crystal  space group  functional  result
Rb2In2Sb2O  C2/m  r²SCAN+rVV10  n(Sb 5s) per atom summed over filled states 1.6; centre of gravity of the occupied Sb 5s states with respect to the top of the valence band -8.39 eV; n(Sb 5p) per atom summed over filled states 3.8; centre of gravity of the occupied Sb 5p states with respect to the top of the valence band -1.64 eV; n(O 2p) per atom summed over filled states 5.1; centre of gravity of the occupied O 2p states with respect to the top of the valence band -2.91 eV
LaZnBiO  P4/nmm  r²SCAN  n(Bi 6s) per atom summed over filled states 1.8; centre of gravity of the occupied Bi 6s states with respect to the top of the valence band -11.38 eV; n(Bi 6p) per atom summed over filled states 4.3; centre of gravity of the occupied Bi 6p states with respect to the top of the valence band -2.74 eV; n(O 2p) per atom summed over filled states 4.7; centre of gravity of the occupied O 2p states with respect to the top of the valence band -4.70 eV
Cu$_6$Ga$_2$Al  C2/m  r²SCAN  n(Al 3p) per atom summed over filled states 2.5; Al 3p-band center vs. E$_F$ (occupied states) -4.80 eV
LaPd$_3$Sb$_2$  C2/m  r²SCAN  n(Sb 5s) per atom summed over filled states 1.5; Sb 5s-band center vs. E$_F$ (occupied states) -10.06 eV; n(Sb 5p) per atom summed over filled states 3.5; Sb 5p-band center vs. E$_F$ (occupied states) -3.57 eV
CaScIr  P4/nmm  r²SCAN  n(Sc 3d) per atom summed over filled states 1.8; Sc 3d-band center vs. E$_F$ (occupied states) -2.51 eV; n(Ir 5d) per atom summed over filled states 8.4; Ir 5d-band center vs. E$_F$ (occupied states) -2.61 eV
CeMn4Al8  No. 139  r²SCAN  n(Al 3p) per atom summed over filled states 2.2; Al 3p-band center vs. E$_F$ (occupied states) -3.57 eV
Pt$_8$InAl$_2$  C2/m  r²SCAN  n(Pt 5d) per atom summed over filled states 9.0; Pt 5d-band center vs. E$_F$ (occupied states) -3.40 eV; n(In 5s) per atom summed over filled states 1.1; In 5s-band center vs. E$_F$ (occupied states) -6.89 eV; n(In 5p) per atom summed over filled states 2.2; In 5p-band center vs. E$_F$ (occupied states) -4.43 eV
Sr$_8$RhPt$_2$  C2/m  r²SCAN  n(Rh 4d) per atom summed over filled states 9.2; Rh 4d-band center vs. E$_F$ (occupied states) -1.65 eV; n(Pt 5d) per atom summed over filled states 9.6; Pt 5d-band center vs. E$_F$ (occupied states) -2.79 eV
Sc$_4$IrGa$_{12}$  Im-3m  r²SCAN  n(Ga 4p) per atom summed over filled states 2.2; Ga 4p-band center vs. E$_F$ (occupied states) -3.78 eV
Mg$_8$Pd$_2$Zn  Cm  r²SCAN  n(Pd 4d) per atom summed over filled states 9.7; Pd 4d-band center vs. E$_F$ (occupied states) -3.25 eV; n(Zn 3d) per atom summed over filled states 10; Zn 3d-band center vs. E$_F$ (occupied states) -7.54 eV
C$_{13}$H$_{11}$Cl$_3$O$_2$S$_4$Zn  P-1  r²SCAN+rVV10  n(O 2p) per atom summed over filled states 4.8; centre of gravity of the occupied O 2p states with respect to the top of the valence band -3.94 eV; n(S 3p) per atom summed over filled states 4.0; centre of gravity of the occupied S 3p states with respect to the top of the valence band -3.37 eV; n(Cl 3p) per atom summed over filled states 5.1; centre of gravity of the occupied Cl 3p states with respect to the top of the valence band -3.98 eV
(NH$_4$)$_2$Co(H$_2$P$_2$O$_7$)$_2$·2H$_2$O  P-1  r²SCAN+U+rVV10  n(N 2p) per atom summed over filled states 4.2; centre of gravity of the occupied N 2p states with respect to the top of the valence band -7.70 eV; n(H 1s) per atom summed over filled states 0.4; centre of gravity of the occupied H 1s states with respect to the top of the valence band -7.97 eV; n(Co 3d) per atom summed over filled states 7.2; centre of gravity of the occupied Co 3d states with respect to the top of the valence band -1.92 eV
HfMn$_4$Al$_8$  I4/mmm  r²SCAN  n(Hf 5d) per atom summed over filled states 3.1; Hf 5d-band center vs. E$_F$ (occupied states) -2.28 eV; n(Mn 3d) per atom summed over filled states 5.9; Mn 3d-band center vs. E$_F$ (occupied states) -2.18 eV; n(Al 3p) per atom summed over filled states 2.3; Al 3p-band center vs. E$_F$ (occupied states) -3.75 eV
BaPtBi  Imma  r²SCAN+rVV10  n(Bi 6p) per atom summed over filled states 3.9; Bi 6p-band center vs. E$_F$ (occupied states) -1.98 eV
ScZr$_2$Pt$_9$  P4/mmm  r²SCAN  n(Sc 3d) per atom summed over filled states 1.8; Sc 3d-band center vs. E$_F$ (occupied states) -3.25 eV; n(Zr 4d) per atom summed over filled states 2.9; Zr 4d-band center vs. E$_F$ (occupied states) -3.83 eV; n(Pt 5d) per atom summed over filled states 9.0; Pt 5d-band center vs. E$_F$ (occupied states) -3.58 eV
Y11Mg9Ni4  Cmmm  r²SCAN  n(Y 4d) per atom summed over filled states 2.4; Y 4d-band center vs. E$_F$ (occupied states) -1.38 eV; n(Ni 3d) per atom summed over filled states 8.9; Ni 3d-band center vs. E$_F$ (occupied states) -1.81 eV